{"formula": "ZrVS3Se", "sg": "Pm", "case": "+1.5% uniaxial strain along [010], other dimensions held", "xc": "HISS", "remark": "doubtful: the cells may be in different spin or electronic states, so their differences needn't come from the stated change", "net magnetic moment μ [μB/atom]": 0.2}
{"formula": "InAl3STe5", "sg": "Cm, monoclinic", "case": "pressure: 1.5 GPa", "xc": "LDA", "calculated bandgap energy [eV]": 0.5}
{"formula": "Cd2SeTe", "sg": "Pmmn, orthorhombic", "xc": "r²SCAN+rVV10", "density of electronic states g(E) within roughly 0.2 eV on either side of the Fermi level [states/eV per atom]": 0.218}
{"formula": "CdSnAsP", "sg": "Ama2, orthorhombic", "case": "C2 ordered phase, 58% dissimilar pairs", "xc": "PBEsol", "total-energy difference E − E(ordered I212121) [meV atom⁻¹]": 2.458}